Calculated properties

| compound | space group | method | volume [Å³ per atom] |
|---|---|---|---|
| CaMgSe2 | #166 | r2SCAN | 23.2 |
| NaTaN2 | #122 | MS-B86bl | 16.0 |